DFT results

GGA-PBEsol predicts that Ti2CoRuPt2Al2 (space group C222) has a Poisson's ratio (Hill) of 0.339, a longitudinal wave velocity of the polycrystalline aggregate of 5.456 km/s, a polycrystalline shear wave velocity of 2.691 km/s and an elastic Debye temperature θD of 374.5 K. LDA gives CsAlH4 (space group F-43m) a Poisson's ratio (Hill) of 0.249, a longitudinal wave velocity of the polycrystalline aggregate of 2.953 km/s, a polycrystalline shear wave velocity of 1.708 km/s and an elastic Debye temperature θD of 214.7 K. GGA-PBEsol gives RhAl3 (space group Pm-3n) a Poisson's ratio (Hill) of 0.234, a longitudinal wave velocity of the polycrystalline aggregate of 7.164 km/s, a polycrystalline shear wave velocity of 4.222 km/s and an elastic Debye temperature θD of 571.9 K. HSE predicts that Ba4As (space group Pm-3m) has a Poisson's ratio (Hill) of 0.250, a longitudinal wave velocity of the polycrystalline aggregate of 2.882 km/s, a polycrystalline shear wave velocity of 1.664 km/s and an elastic Debye temperature θD of 142.8 K. HSE predicts that NbV4W (space group F-43m) has a Poisson's ratio (Hill) of 0.332, a longitudinal wave velocity of the polycrystalline aggregate of 6.262 km/s, a polycrystalline shear wave velocity of 3.138 km/s and an elastic Debye temperature θD of 431.3 K. GGA-PBEsol predicts that ZnTiF6 (zinc hexafluorotitanate) (space group Fm-3m) has a Poisson's ratio (Hill) of 0.332, a longitudinal wave velocity of the polycrystalline aggregate of 6.548 km/s, a polycrystalline shear wave velocity of 3.285 km/s and an elastic Debye temperature θD of 448.8 K. GGA-PBEsol predicts that ScRhCd4 (space group F-43m) has a Poisson's ratio (Hill) of 0.300, a longitudinal wave velocity of the polycrystalline aggregate of 4.336 km/s, a polycrystalline shear wave velocity of 2.317 km/s and an elastic Debye temperature θD of 289.6 K. GGA-PBEsol gives BaCdO2 (space group R-3m) a Poisson's ratio (Hill) of 0.425 and a longitudinal wave velocity of the polycrystalline aggregate of 4.112 km/s. GGA-PBEsol predicts that Rb2MgCdF6 (space group Fm-3m) has a Poisson's ratio (Hill) of 0.288, a longitudinal wave velocity of the polycrystalline aggregate of 4.934 km/s, a polycrystalline shear wave velocity of 2.693 km/s and an elastic Debye temperature θD of 361.8 K. GGA-PBEsol gives V6NiPt (space group Pm-3) a Poisson's ratio (Hill) of 0.298, a longitudinal wave velocity of the polycrystalline aggregate of 6.409 km/s, a polycrystalline shear wave velocity of 3.439 km/s and an elastic Debye temperature θD of 487.8 K. PET-OMAD-S (machine-learned potential) gives cubic indium(III) nitride a Poisson's ratio (Hill) of 0.325, a longitudinal wave velocity of the polycrystalline aggregate of 5.382 km/s, a polycrystalline shear wave velocity of 2.739 km/s and an elastic Debye temperature θD of 366.2 K. When InN (P63mc) is measured, the Debye temperature is 660 K (298 K). LDA predicts that MgZr3As (space group Pm-3m) has a Poisson's ratio (Hill) of 0.311, a longitudinal wave velocity of the polycrystalline aggregate of 5.459 km/s, a polycrystalline shear wave velocity of 2.860 km/s and an elastic Debye temperature θD of 329.1 K. vdW-DF-cx predicts that Sr3CaAu (space group Pm-3m) has a Poisson's ratio (Hill) of 0.312, a longitudinal wave velocity of the polycrystalline aggregate of 3.311 km/s, a polycrystalline shear wave velocity of 1.730 km/s and an elastic Debye temperature θD of 164.6 K. GGA-PBEsol gives B2 cesium iodide (under 0.5 GPa) a Poisson's ratio (Hill) of 0.251, a longitudinal wave velocity of the polycrystalline aggregate of 2.380 km/s, a polycrystalline shear wave velocity of 1.373 km/s and an elastic Debye temperature θD of 128.5 K. Measurements on CsI (CsCl structure, Pm-3m) at ambient pressure find a transverse speed of sound of 1.267 km/s (polycrystal, derived from elastic constants and density, VRH average) and a Debye temperature of 128 K (calorimetric, near 0 K, low-temperature specific heat). Measurements on CsI (CsCl type, Pm-3m) at ambient pressure find a Poisson's ratio of 0.26 and a longitudinal speed of sound of 2.225 km/s (286 K, Hill average of single-crystal elastic constants, ultrasonic pulse). GGA-PBEsol predicts that TiMoSi2 (space group Immm) has a Poisson's ratio (Hill) of 0.308, a longitudinal wave velocity of the polycrystalline aggregate of 6.906 km/s, a polycrystalline shear wave velocity of 3.636 km/s and an elastic Debye temperature θD of 501.2 K. GGA-PBEsol gives TiPtAuLi (space group I-4m2) a Poisson's ratio (Hill) of 0.394, a longitudinal wave velocity of the polycrystalline aggregate of 3.901 km/s, a polycrystalline shear wave velocity of 1.632 km/s and an elastic Debye temperature θD of 223.8 K. vdW-DF3-opt1 gives Ba2ScAuO6 (space group Fm-3m) a Poisson's ratio (Hill) of 0.256, a longitudinal wave velocity of the polycrystalline aggregate of 6.008 km/s, a polycrystalline shear wave velocity of 3.441 km/s and an elastic Debye temperature θD of 475.9 K. HSE predicts that MoWV4 (space group F-43m) has a Poisson's ratio (Hill) of 0.334, a longitudinal wave velocity of the polycrystalline aggregate of 6.256 km/s, a polycrystalline shear wave velocity of 3.122 km/s and an elastic Debye temperature θD of 433.6 K. SevenNet-l3i5 (machine-learned potential) gives ZrTi5O2 (space group Imm2) a Poisson's ratio (Hill) of 0.319, a longitudinal wave velocity of the polycrystalline aggregate of 5.801 km/s, a polycrystalline shear wave velocity of 2.992 km/s and an elastic Debye temperature θD of 408.0 K. GGA-PBEsol gives Zr2AuAg (space group Cmmm) a Poisson's ratio (Hill) of 0.358, a longitudinal wave velocity of the polycrystalline aggregate of 4.158 km/s, a polycrystalline shear wave velocity of 1.954 km/s and an elastic Debye temperature θD of 246.0 K. GGA-PBEsol gives BaYPt2 (space group Amm2) a Poisson's ratio (Hill) of 0.297, a longitudinal wave velocity of the polycrystalline aggregate of 2.720 km/s, a polycrystalline shear wave velocity of 1.461 km/s and an elastic Debye temperature θD of 166.0 K. LDA predicts that MgZr3C (space group Pm-3m) has a Poisson's ratio (Hill) of 0.230, a longitudinal wave velocity of the polycrystalline aggregate of 6.693 km/s, a polycrystalline shear wave velocity of 3.962 km/s and an elastic Debye temperature θD of 493.7 K. GGA-PBEsol gives MnFe7N2 (space group I4/mmm) (remark: doubtful) a Poisson's ratio (Hill) of 0.261, a longitudinal wave velocity of the polycrystalline aggregate of 6.516 km/s, a polycrystalline shear wave velocity of 3.704 km/s and an elastic Debye temperature θD of 567.1 K. GGA-PBEsol predicts that Ti2Mo2Rh (space group I4/mmm) has a Poisson's ratio (Hill) of 0.305, a longitudinal wave velocity of the polycrystalline aggregate of 6.337 km/s, a polycrystalline shear wave velocity of 3.355 km/s and an elastic Debye temperature θD of 453.2 K.